Computed values

[r2SCAN0] In2AlP3 [C2]: computed maximum gap around the Fermi energy = 3.159 eV, computed HOMO-LUMO gap = 3.159 eV
[HSE06] K8BC7 [C222], close pair: computed maximum gap around the Fermi energy = 1.465 eV, computed HOMO-LUMO gap = 1.465 eV, net spin magnetisation per cell = 2 μB, highest spin magnetic moment among all atomic sites = 0.292 μB, pair interaction energy E_int (negative values indicate attraction) = -1.068 eV
[r2SCAN+rVV10+SOC] Pd7SnP2 [Fmmm]: density of states within about 0.4 eV of the Fermi energy = 0.417 states/eV per atom
[HISS] Zr6AlO [R-3], (11-20) surface, 4.2 Å film: electron work function = 3.58 eV
[HSE12+SOC] PbSe [P63/mmc], (10-10) surface, 7.3 Å film: CBM depth below vacuum = 4.18 eV; vs experiment: PbSe (Fm-3m): electron affinity = 4.2 eV
[SG4] ordered Hf0.8Ti0.2C [I4/m], (100) surface, 7.2 Å film: density of states within about 0.2 eV of the Fermi energy = 0.123 states/eV per atom
[PBEsol] Ba2SrIn2As4 [C2/m], (010) surface, 4.3 Å film: surface formation energy = 0.62 J m⁻²
[HSE06] SrPdAgAs2 [P4/nmm], (100) surface, 4.4 Å film: density of states within about 0.2 eV of the Fermi energy = 0.318 states/eV per atom
[RS-DDH] YSeO3F [P21/m]: computed maximum gap around the Fermi energy = 7.115 eV, computed HOMO-LUMO gap = 7.115 eV
[r2SCAN] Hf2Pt9Bi [P4/mmm]: a = 4.043 Å, unit-cell parameter c = 12.22 Å
[r2SCAN] Au5Sn2Sb2 [C2/m]: ΔEf = 0.02 eV/atom
[HSE06] YAuAgIn [F-43m], (110) surface, 4.9 Å film (remark: doubtful: it includes the strain energy of another functional's geometry): surface formation energy = 0.97 J m⁻²
[HSE12] KNa2VO4, film with its surfaces parallel to the (100) planes, about 14 Å thick (on the ordered crystal's own axes), with S for the outermost O: CBM depth below vacuum = 3.70 eV
[HSE06] AgBiF4 [I41md], (100) surface, 11.5 Å film: CBM depth below vacuum = 3.14 eV
[HSE06] In3AlP2Sb2 [Cmm2], neutral Sb-on-Al antisite, 32-atom cell: computed maximum gap around the Fermi energy = 0.622 eV, computed HOMO-LUMO gap = 0.622 eV
[MS0] La2Pt3Sn [P63/mmc], Sb_{Sn} defect, 1 in 6: density of states within about 0.4 eV of the Fermi energy = 0.684 states/eV per atom